Calculated properties

GGA-PBE gives a sheet of WMoSe4 an electron affinity of 3.62 eV.
GGA-PBE gives Li2ZrTeO6 [#146] ((0001) biaxial strain, ε = +1.6%) an energy relative to the unstrained cell of 3.350 meV/atom and a mean in-plane stress, positive in tension of 3.276 GPa.
PBE+D3(BJ) predicts that LiGaSSe [#156] has a density of states within about 0.2 eV of the Fermi level of 0.244 states/eV per atom.
GGA-PBEsol gives BaCaHf2O6 [#6] (uniaxial strain ∥ [010]: +1.5%) a longest distance from Ba to its first shell of neighbours of 3.071 Å and a mean transverse strain of -0.419 %.
GGA-PBE predicts that Hf2Ti2CN3 [#25] has an energy of formation of -1.55 eV/atom.
revPBE gives EuTlSSe [#160] (in the YbTlSSe lattice) (remark: doubtful) a density of states within about 0.2 eV of the Fermi level of 1.065 states/eV per atom and a spin polarisation near the Fermi level of 71.56 %.
PBE+U predicts that Ag8VO6 [#185] has a volume of 15.7 Å³/atom.
r2SCAN+SOC predicts that WMoGe2Si2 [#99] (uniaxial strain ∥ [110]: +1%) has a density of states within about 0.2 eV of the Fermi level of 0.105 states/eV per atom.
MACE-MPA-0 (machine-learned potential) predicts that Cr2MoCN2 [#38] has a volume of 8.8 Å³/atom.
r²SCAN gives WPt [#123] a lowest optical phonon at the zone centre (negative if imaginary) of 104.9 cm⁻¹.
MACE-MPA-0 (machine-learned potential) predicts that CoCu3Al3 [Imm2] (+0.75% biaxial strain in the (100) plane) has an energy relative to the unstrained cell of 0.855 meV/atom and a mean in-plane stress, positive in tension of 1.426 GPa.
PBE+D3(BJ) predicts that Na3AsS4 [#114] ((100) biaxial strain, ε = +2.4%) has a volume of 21.5 Å³/atom.
GGA-PBEsol gives Ru4GeSi [#187] a density of states within about 0.2 eV of the Fermi level of 1.406 states/eV per atom, a spin polarisation near the Fermi level of -22.94 % and a largest spin moment on one atom of 0.409 μB.
PBE+D3(BJ) gives B4N3P [#25] a lattice constant a of 2.671 Å, a lattice constant b of 6.678 Å, a lattice constant c of 4.725 Å, a density of 2.291 g/cm³ and a mean distance to the nearest neighbour of 1.513 Å.
GGA-PBE gives GaAl2PAs2 [#156] (uniaxial strain ∥ [0001]: -0.75%) a mean electron mass of 0.09 m_e.
HSE06 predicts that InAl3P2As2 [#6] ((001) biaxial strain, ε = +1.6%) has a calculated band gap of 1.84 eV.
GGA-PBE gives InGa3As4 [Amm2] (remark: doubtful: it includes the strain energy of another functional's geometry) an energy of formation of -0.29 eV/atom.
LDA predicts that V2Pt3SSe9 [#156] (remark: doubtful: it includes the strain energy of another functional's geometry) has an energy of formation of -0.49 eV/atom.
PET-OMat-S (machine-learned potential) predicts that FeAl2F9 [#164] has a volume of 13.0 Å³/atom.
GGA-PBEsol predicts that CsRbPtI6 [#216] ((111) biaxial strain, ε = -1.6%) (remark: doubtful: the gap is so narrow that the bands may be inverted) has a hole mass (harmonic mean over directions) of 0.709 m_e.
r2SCAN+D3(BJ) gives InB5N6 [#189] a lattice constant a of 4.635 Å, a lattice constant c of 6.652 Å, a density of 3.394 g/cm³, a mean distance to the nearest neighbour of 1.513 Å, a shortest distance from B to its first shell of neighbours of 1.392 Å and a longest distance from B to its first shell of neighbours of 1.546 Å.
MACE-MPA-0 (machine-learned potential) predicts that CaHfPd4P4 [#12] (uniaxial strain ∥ [010]: +2%) has an energy relative to the unstrained cell of 1.990 meV/atom and a uniaxial stress, positive in tension of 1.948 GPa.
GGA-PBE gives Cd4S3Se [Cm] (at 6 GPa) a volume of 24.6 Å³/atom.
MEAM (force field) gives zinc-blende SiC (uniaxial strain ∥ [001]: -1%) a lowest optical phonon at the zone centre (negative if imaginary) of 1142 cm⁻¹.
HSE06@PBE gives Ga5AlAs6 [#8] ((001) biaxial strain, ε = -1%) a calculated band gap of 1.40 eV.
GGA-PBEsol gives Na3Cl2Br [#187] (biaxially strained by +3% in the (0001) plane, cell otherwise fixed) a static permittivity of 7.9.
PET-OMat-S (machine-learned potential) gives Ge2Bi2STe4 [#8] a volume of 32.4 Å³/atom.
LDA predicts that BN [#42] has a mean electron mass of 0.46 m_e.
r²SCAN predicts that BaMnO3 [#160] has a lattice constant a of 5.666 Å, a lattice constant c of 20.89 Å, a density of 6.182 g/cm³, a mean distance to the nearest neighbour of 2.088 Å, a shortest distance from Ba to its first shell of neighbours of 2.833 Å and a longest distance from Ba to its first shell of neighbours of 2.945 Å. Experimentally, BaMnO3 (β, hexagonal, P63/mmc) has a density of 6.11 g/cm³ (X-ray density).
PBEsol0 gives SrCeO3 [#156] a calculated band gap of 4.24 eV.
MACE-MPA-0 (machine-learned potential) gives LiInSe2 [#156] an energy of formation of -0.82 eV/atom.
GGA-PBEsol gives CrMnV2O7 [#5] an energy of formation of -2.15 eV/atom.